Ca3Mg6Sb2PAs3 (space group P31m, trigonal) / PBEsol / energy of mixing from CaMg2PAs and CaMg2SbAs in the P3m1 structure 3.356 meV/atom / hole mass (harmonic mean over directions) 0.231 m_e